r²SCAN+rVV10 predicts that C₁₅H₁₂CdN₄O₄ (P1̄, No. 2) has an electron mass (at 13° from b) of 9.2 m_e, an electron mass (at 27° from [111]) of 22 m_e and an electron mass (at 6° from [10−1]) of 37 m_e.

r²SCAN+U predicts that KHg2CoO4 (I222) has an electron mass (along a) of 0.54 m_e, an electron mass (along b) of 1.0 m_e and an electron mass (along c) of 1.1 m_e.

r²SCAN predicts that Cu₅Sc₅O₁₃ (P1, No. 1) has an electron mass (at 8° from [101]) of 3.0 m_e, an electron mass (at 19° from b) of 6.2 m_e and an electron mass (at 22° from [11−1]) of 7.1 m_e.

r²SCAN+rVV10 gives PtSeBr₂ (P1̄, No. 2) an electron mass (at 17° from [11−1]) of 0.31 m_e, an electron mass (at 32° from [1−11]) of 0.82 m_e and an electron mass (at 9° from [011]) of 4.7 m_e.

r²SCAN+U predicts that Zn₃CoO₄ (Pmn2₁, No. 31) has an electron mass (along c) of 0.25 m_e, an electron mass (along b) of 0.26 m_e and an electron mass (along a) of 0.26 m_e.

r²SCAN+rVV10 predicts that Pb₄HgBr₈ (C2/m, No. 12) has an electron mass (along b) of 0.40 m_e, an electron mass (at 8° from the normal to the bc plane) of 0.71 m_e and an electron mass (at 8° from c) of 2.2 m_e.

r²SCAN+rVV10 predicts that C3HAg2N3O3 (C2/c) has an electron mass (at 2° from c) of 0.82 m_e, an electron mass (at 2° from the normal to the bc plane) of 7.2 m_e and an electron mass (along b) of 15 m_e.

r²SCAN+rVV10 gives Cs₄RbK₃H₈ (R3̄m, No. 166) an electron mass (in the ab plane) of 0.47 m_e and an electron mass (along c) of 0.68 m_e.